First-principles data

Task: estimate the r2SCAN+rVV10 result for AlCaC2 (space group P21/m, No. 11).
Answer: total magnetic moment per atom 0.00 μB per atom

Task: estimate the HSE result for CdBeSe2 (space group Pna21).
Answer: calculated bandgap energy 2.83 eV

Q: What does r²SCAN give for Ni5P4 (space group P3m1, No. 156)?
A: The E_f is -0.34 eV/atom.

Task: estimate the r2SCAN+rVV10 result for NbMnS2 (space group R3m, No. 160) (remark: the magnetic order is undecided).
Answer: max. atomic moment 3.87 μ_B, Js 0.00 T, magnitude of the spin polarisation of the Fermi-level density of states 0.00 % and min(E_non-FM) − EFM -3 meV per magnetic atom

Task: estimate the r²SCAN result for Nb6C (space group P-1, No. 2).
Answer: formation energy with respect to competing phases 58 meV/atom, E_coh 6.80 eV/atom and density of states at the Fermi level 0.78 per eV per atom

Q: What does G0W0 from HSE06 give for CsN3O6 (space group P1, No. 1)?
A: The lowest direct QP gap from one-shot GW starting from HSE06 is 5.70 eV and the minimum direct gap minus fundamental gap (G0W0 on HSE06) is 0.00 eV.

Q: What does r2SCAN+DMFT at 600 K with a fixed double counting, paramagnetic give for Al3Ru4Fe (space group P4/mmm, No. 123) (double counting: fixed, kelvin: 600)?
A: The charge gap of the paramagnetic DMFT solution is 0.0 eV, the largest persistent on-site moment along one axis in the paramagnetic DMFT solution is 2.28 μ_B and the largest equal-time local moment along one axis in DMFT is 2.63 μ_B.

Task: estimate the r²SCAN result for tetragonal V2FeO4(110).
Answer: surface energy per unit area 1.33 J m-2

Q: What does r2SCAN+rVV10 give for Mo2La2Te5 (space group P4/mmm, No. 123)?
A: The cell volume per atom is 30.0 A^3/atom.

Task: estimate the r²SCAN result for SnFe9 (space group P-1, No. 2).
Answer: max. atomic moment 2.82 μ_B, Js 2.18 T, magnitude of the spin polarisation of the Fermi-level density of states 44 % and min(E_non-FM) − EFM 101 meV per magnetic atom

Task: estimate the r²SCAN result for MoCuO3 (space group P-1, No. 2).
Answer: cell volume per atom 14.8 A^3/atom

Task: estimate the r²SCAN result for GaScSiO5 (space group Cc, No. 9).
Answer: volumetric mass density 4.13 g/cm³, formation energy with respect to competing phases 46 meV/atom and E_coh 6.19 eV/atom

Q: What does HSE give for NiSO3·5H2O (space group P1, No. 1)?
A: The calculated smallest direct band-gap energy Eg,dir is 5.14 eV.

Q: What does r2SCAN+U+rVV10 give for Fe7O12H5 (space group Cm, No. 8)?
A: The B0 is 96 GPa.

Q: What does r²SCAN give for FeMn3B16 (space group P2/m, No. 10) (remark: the magnetic order is undecided)?
A: The magnitude of the spin polarisation of the Fermi-level density of states is 19 %.

Task: estimate the r²SCAN result for the (0001) surface of Gd3InO6 (space group R-3).
Answer: surface energy per unit area 1.33 J m-2